Computed values

r²SCAN on HSE06 geometries run on 4H-silicon carbide, defect pair of a vanadium atom occupying a silicon lattice site and a magnesium atom occupying a silicon lattice site, 4H polytype, charge +1, spin 1, on the hexagonal site of Si and the quasi-cubic site of Si, about Cs symmetry, nucleus: V with 4 C at 1.82 to 1.97 Å, part of the defect, 3.82 Å from the atom with the most spin (remark: transition-metal guests' couplings missed their lab check) finished: isotropic ⁵¹V hyperfine coupling a = 1.75 MHz, axial ⁵¹V hyperfine coupling b (A∥ = a + 2b) = 0.47 MHz
rev-vdW-DF2 run on uncovered (110) surface of TiO2 with the rutile structure, ordered monolayer of the sulfonic acid C6H6O3S (R-SO3H → RSO3* + H*, R = phenyl, H* on a surface anion), areal density 3.49 nm⁻², 2-molecule supercell (remark: this kind of calculation missed its lab check; sensitive to the slab's thickness; such changes were mostly too negative) finished: change in work function on coating (the step in the vacuum level, with no band bending) = -1.33 eV